{"formula": "BaK₂Br₄", "sg": "I4̄2d", "xc": "r2SCAN+rVV10", "net moment [μB per atom]": 0.0}